Crystal  Case  Functional  Remark  Result
amorphous Ga-Zn oxide (Ga:Zn = 1:1)  O atom (bonded to 2 Ga and 1 Zn; 3.28 Å from the defect) (the lower in coupling of 2 such) at an O vacancy (charge +2; the missing O was bonded to 2 Ga and 1 Zn; nearest metals Ga at 2.0 Å, Ga at 2.4 Å, Zn at 2.7 Å, Ga at 3.5 Å and Ga at 3.7 Å)  HSE06 on r2SCAN geometries  such values missed their lab check; a learned potential made the glass  quadrupole coupling C_Q of ¹⁷O 4.64 MHz
amorphous indium zinc oxide with an atomic In:Zn ratio of 1:5  O atom (bonded to 1 In and 3 Zn; 3.51 Å from the defect) at an O vacancy (charge +2; the missing O was bonded to 4 Zn; nearest metals Zn at 2.1 Å, Zn at 2.4 Å, Zn at 2.5 Å, Zn at 3.1 Å and Zn at 3.2 Å)  DFT-r2SCAN  such values missed their lab check; a learned potential made the glass; includes a lasting rearrangement of the glass  quadrupole coupling C_Q of ¹⁷O -2.11 MHz; field-gradient asymmetry η 0.40
amorphous indium gallium oxide with an atomic In:Ga ratio of 1:5  O atom (bonded to 1 In and 2 Ga; 2.21 Å from the defect) (the higher in coupling of 2 such) at an O vacancy (charge +2; the missing O was bonded to 3 Ga; nearest metals Ga at 1.8 Å, Ga at 1.9 Å, Ga at 3.3 Å, Ga at 3.5 Å and Ga at 3.6 Å)  HSE06 on r2SCAN geometries  such values missed their lab check; a learned potential made the glass; includes a lasting rearrangement of the glass  quadrupole coupling C_Q of ¹⁷O 5.82 MHz
amorphous indium zinc oxide with an atomic In:Zn ratio of 2:1  O atom (bonded to 2 In and 1 Zn; 3.72 Å from the defect) at interstitial H (charge -1; as a hydroxyl; nearest metals Zn at 2.5 Å, Zn at 2.6 Å, Zn at 2.6 Å, In at 2.7 Å and In at 2.8 Å)  LAK on r2SCAN geometries  such values missed their lab check; a learned potential made the glass; it may ionize in a larger cell; metals trap two of the electrons, and in HSE06 such forms are almost never as stable as charge +1  quadrupole coupling C_Q of ¹⁷O 4.63 MHz
amorphous indium gallium oxide with an atomic In:Ga ratio of 2:1  O atom (bonded to 2 In and 1 Ga; to 2 In and 2 Ga without the defect; 2.08 Å from the defect) at an O vacancy with one H 2.6 Å away (charge -1; as H on metal; the missing O was bonded to 2 In and 1 Ga; the metals nearest to the vacant site are In at 1.4 Å, In at 1.9 Å, Ga at 2.2 Å, In at 3.4 Å and In at 3.4 Å)  DFT-r2SCAN  such values missed their lab check; a learned potential made the glass; metals trap two of the electrons, and in HSE06 such forms are almost never as stable as charge +1  quadrupole coupling C_Q of ¹⁷O 4.51 MHz; field-gradient asymmetry η 0.88
amorphous In-Ga-Zn oxide (In:Ga:Zn = 1:4:1)  O atom (neighbours Ga at 1.86 Å (which has 4 O), Ga at 1.86 Å (4 O), Ga at 2.08 Å (5 O), Zn at 2.38 Å (4 O); 3.11 Å from the defect) at an O vacancy holding one H (charge -1; as H on metal; the missing O was bonded to 1 In, 1 Ga and 1 Zn; nearest metals Zn at 2.2 Å, Ga at 2.2 Å, In at 2.5 Å, Ga at 2.8 Å and Zn at 3.1 Å)  DFT-r2SCAN  such values missed their lab check; a learned potential made the glass; it may ionize in a larger cell; metals trap two of the electrons, and in HSE06 such forms are almost never as stable as charge +1  quadrupole coupling C_Q of ¹⁷O -2.86 MHz; field-gradient asymmetry η 0.70
amorphous Ga-Zn oxide (Ga:Zn = 2:1)  O atom (bonded to 3 Ga; 2.93 Å from the defect) at an O vacancy holding two H (charge +2; as one H on metal and a hydroxyl; the missing O was bonded to 2 Ga and 1 Zn; nearest metals Ga at 1.8 Å, Ga at 1.9 Å, Zn at 3.2 Å, Ga at 3.4 Å and Ga at 3.5 Å)  LAK on r2SCAN geometries  such values missed their lab check; a learned potential made the glass  quadrupole coupling C_Q of ¹⁷O 4.68 MHz
amorphous gallium zinc oxide with an atomic Ga:Zn ratio of 1:2  O atom (of a hydroxyl; neighbours Zn at 2.00 Å (which has 4 O), Zn at 2.03 Å (3 O), Zn at 2.05 Å (4 O); H at 0.998 Å; 1.0 Å from the defect) at interstitial H (charge -1; as a hydroxyl; nearest metals Zn at 2.4 Å, Zn at 2.4 Å, Zn at 2.4 Å, Zn at 2.7 Å and Ga at 2.9 Å)  HSE06 on r2SCAN geometries  such values missed their lab check; a learned potential made the glass; it may ionize in a larger cell; metals trap two of the electrons, and in HSE06 such forms are almost never as stable as charge +1; includes a lasting rearrangement of the glass  quadrupole coupling C_Q of ¹⁷O -4.74 MHz; field-gradient asymmetry η 0.64